Calculated properties

At the rev-vdW-DF2 level, the band of the bend of CH bonded to two C and Ru (the 2nd highest in wavenumber of 5 such; one mode per cell) at the reacting site before the step O-Ru(C5H5)* + H2O + H2O → O-Ru(OH)* + CpH + H2O (earlier: RuCp2 binds at O-H and loses Cp as CpH) on Q³ α-cristobalite SiO2(101) surface (4.9 SiOH nm⁻²) (A_cell = 1.6 nm²) (remark: such values missed their lab check in r2SCAN+rVV10) shows a harmonic wavenumber of 1223 1/cm.